When InAl<sub>4</sub>AsSb<sub>2</sub>P<sub>2</sub> in #44 is calculated with DFT-HSE06, the enthalpy of mixing ΔH<sub>mix</sub> from the Imm2 end members InAl<sub>4</sub>AsSb<sub>4</sub> and InAl<sub>4</sub>AsP<sub>4</sub> is 41.36 meV/atom.